{"compound": "interstitial H at the asymmetric 52.2° grain boundary (3 -4 0)/(2 -11 10) (Σ75) in bcc Mo", "system": "site ranked 2 of 210 from the most stable by a learned potential, 0.67 solute atoms per nm²", "method": "RPBE", "remark": "not checked against measurements", "ΔE_seg (reference: solute at its most stable site in bulk Mo, negative = favourable) [eV]": -0.87}